Calculated properties

- hexagonal yttrium silver oxide (YAgO2) (P63/mmc), at 8 GPa: PBEsol orientationally averaged electronic relative permittivity εr,∞ 5.318, direction-averaged n(0) 2.306, Δn (ne − no) -0.110, lowest optical-branch frequency at the BZ center (negative for an imaginary mode) 13.62 cm-1
- rhombohedral RbCa2O6At (R-3), on the lattice of RbSr2O6At: r2SCAN lowest optical-branch frequency at the BZ center (negative for an imaginary mode) 53.61 cm-1, orientationally averaged electronic relative permittivity εr,∞ 3.314, direction-averaged n(0) 1.821
- Sr2IrCu (R3m): HSE06 V/N 31.5 A^3/atom
- Fe2Ga2S5 (P-3m1), +2.4% uniaxial strain along [11-20]: rMS-RPBEl (remark: not the ground state) near-Fermi-level density of states (DOS, window half-width ≈ 0.2 eV) 0.193 states/eV per atom, DOS spin polarization near EF -20.44 %, largest on-site spin moment 3.491 μB
- trigonal strontium calcium oxide (Sr2CaO3) (P-3m1): PBEsol V/N 15.8 A^3/atom
- tetragonal Na2GeMoN4 (I-4): r2SCAN+D3(BJ)-ATM hole conductivity effective mass (directional harmonic mean) 1.923 m_0
- RbCdCl3 (P63/mmc), -0.75% biaxial strain in the (10-10) plane: r2SCAN+D3(BJ)-ATM+SOC ΔE vs. the undeformed cell 0.410 meV per atom, average in-plane normal stress (+ tensile, − compressive) -0.316 GPa
- BeMg3SeTe3 (Cm): r2SCAN orientationally averaged electronic relative permittivity εr,∞ 5.301, direction-averaged n(0) 2.302
- AuIn2 (Fm-3m): optB88-vdW (remark: without LO-TO splitting) highest phonon wavenumber at q = 0 (without LO–TO splitting) 115 cm-1
- cubic ZrPd2Mg intermetallic (Fm-3m): r2SCAN lowest optical-branch frequency at the BZ center (negative for an imaginary mode) 88.83 cm-1
- cotunnite-type calcium hydride: PET-OMAD-S (machine-learned potential) polycrystalline shear modulus in the Voigt-Reuss-Hill approximation 31.94 GPa, modulus of elasticity (Hill average) 78.39 GPa, ν_VRH 0.227, speed of sound (longitudinal, polycrystalline) 6.651 km/s, shear sound speed (polycrystalline) 3.950 km/s, elastic-constant Debye temperature TD 578.9 K
- Ti2SiGe (Pm): HSE06 near-Fermi-level density of states (DOS, window half-width ≈ 0.4 eV) 0.328 states/eV per atom, maximum phonon frequency at Γ (simulation cell) 421.7 cm-1
- tetragonal Al4C2SSe (I-4), +1.8% shear strain between [100] and [001]: r2SCAN static dielectric constant ε0 10.3
- orthorhombic Hf3ZrTi2Au3Cu3 (Cmm2), +2.4% uniaxial strain along [001]: r2SCAN near-Fermi-level density of states (DOS, window half-width ≈ 0.4 eV) 0.518 states/eV per atom, ΔE vs. the undeformed cell 3.573 meV per atom, applied uniaxial stress (σ > 0 for tension) 2.646 GPa
- monoclinic NaLiH4O2BrI (Pm): PBEsol (remark: doubtful: the cell and its end members may not have kept one structure) ΔH_mix relative to Li2H4O2BrI (Pmm2) and Na2H4O2BrI (Pmm2) -0.795 meV per atom
- cubic NbPtGa intermetallic (F-43m): HSE06 calculated Eg (direct) 1.093 eV, hole conductivity effective mass (directional harmonic mean) 0.244 m_0
- orthorhombic MgCdSSe (Pmm2), -0.8% biaxial strain in the (010) plane: PBEsol ΔE vs. the undeformed cell 0.927 meV per atom, average in-plane normal stress (+ tensile, − compressive) -0.640 GPa
- cubic RuPdZnGa intermetallic (F-43m): r2SCAN+rVV10 V/N 13.5 A^3/atom
- ZrOSe (P4/nmm): PBEsol V/N 14.6 A^3/atom
- GaAl2As3 (P3m1), +0.8% biaxial strain in the (11-20) plane: PBEsol cell length a 4.041 Å, cell length c 9.925 Å, crystallographic density Dx 4.149 g cm⁻³, mean NN distance 2.467 Å, shortest Ga–neighbor distance in the first coordination shell 2.470 Å, maximum distance from Ga to its first-shell neighbors 2.480 Å
- hexagonal Ca3Ag intermetallic (P-6m2), on the lattice of Ca3Mg: PBEsol calculated band-gap energy 0.00 eV
- Ti6AgGa (P-6m2): r2SCAN enthalpy of formation -0.11 eV per atom
- monoclinic BaPbZnO2Br2 (Cm): SevenNet-l3i5 (machine-learned potential) enthalpy of formation -1.68 eV per atom
- TaNi6In (P4/mmm): PBEsol lowest optical-branch frequency at the BZ center (negative for an imaginary mode) 115.4 cm-1
- cubic rubidium lutetium ruthenium hydride (RbLuRuH6) (F-43m): HLE16 conduction-band effective mass 0.99 m_0
- monoclinic InGaAlSbP4 (Pm): GFN1-xTB (tight binding) maximum phonon frequency at Γ (simulation cell) 424.1 cm-1
- cubic barium gold silicide (BaAu3Si) (Pm-3m): AM05 V/N 23.7 A^3/atom
- orthorhombic Y2ScRh3Ni3In3 (Imm2), +1% biaxial strain in the (010) plane: HSE06 calculated band-gap energy 0.00 eV
- monoclinic BaMgH2O2At2 (Cm): PBEsol V/N 23.3 A^3/atom
- orthorhombic Cu2GeSe3 (Imm2), -1% biaxial strain in the (001) plane: r2SCAN maximum distance from Ge to its first-shell neighbors 2.499 Å, εzz (z normal to the (001) plane) 1.247 %
- PbHgSSe (P3m1): r2SCAN hole conductivity effective mass (directional harmonic mean) 0.624 m_0
- In4AlGaN6 (Pm): PBEsol V/N 13.8 A^3/atom